r2SCAN gives CuLi₂Sb (F4̄3m) a highest linear electro-optical (Pockels) coefficient of 4.16 pm/V, a largest EO figure of merit n³r of 233 pm/V, a maximum n³r/ε with ε along the applied field of 10.5 pm/V and a refraction index of 3.826.

r2SCAN gives CuLuS₂ (P3m1) a highest linear electro-optical (Pockels) coefficient of 3.21 pm/V, a largest EO figure of merit n³r of 66.1 pm/V and a maximum n³r/ε with ε along the applied field of 6.54 pm/V.

r²SCAN and r²SCAN+rVV10 predicts that GeSe₂ (Fdd2) has a highest linear electro-optical (Pockels) coefficient of 7.62 pm/V, a largest EO figure of merit n³r of 111 pm/V and a maximum n³r/ε with ε along the applied field of 14.3 pm/V.

r2SCAN gives ordered Mg₀.₂₅Zn₀.₇₅Se (P4̄3m) a highest linear electro-optical (Pockels) coefficient of 2.26 pm/V, a largest EO figure of merit n³r of 31.5 pm/V, a maximum n³r/ε with ε along the applied field of 3.60 pm/V and a refraction index of 2.406.